DFT results

At the HSE level, an O$_\text{i}$-O$_\text{i}$ pair in hexagonal La$_{2}$O$_{3}$ (charge -1, spin 1/2, about C1 symmetry, nucleus: La with 8 O at 2.34 to 2.87 Å, 2.71 Å from the atom with the most spin) (remark: this charge is never the stable one; the isotropic part lacks core polarization) shows an isotropic part of the ¹³⁹La hyperfine tensor of -20.3 MHz and a lanthanum-139 axial hyperfine parameter b (with A∥ = a + 2b) of 2.02 MHz.